First-principles data

- Al5 Cu5 Y2 [Pmmm]: r2SCAN magnetic moment per atom 0.00 μB/atom
- CaAu2Cd5 [Immm]: r2SCAN average volume per atom 22.4 Å3/atom
- La6 O12 Zn2 [Cm], (110) slab: r2SCAN γ_surf 0.97 J/m2
- Ba3 Br2 Ca1 P2 [Cm]: r2SCAN magnetic moment per atom 0.00 μB/atom
- chalcopyrite TlCuTe2: HSE06 calculated E_g 0.00 eV [expt.: TlCuTe2 (phase not stated): band gap 0.9 eV]
- Sc3Si5 [P-62m]: r2SCAN crystal density 3.42 g/cm³, energy relative to competing phases 26 meV/atom, atomization energy per atom 5.05 eV per atom, D(E_F) 0.40 per eV per atom
- In3 Nd2 Rh4 [C2/m]: r2SCAN elastic shear modulus 32 GPa, tensile modulus 89 GPa
- Ni2 Si2 Zr1 [I4/mmm], point defect Br_i: r2SCAN volume change on inserting one Br atom 30.7 Å3, change in the cell's net magnetic moment due to a single bromine interstitial 0.00 μ_B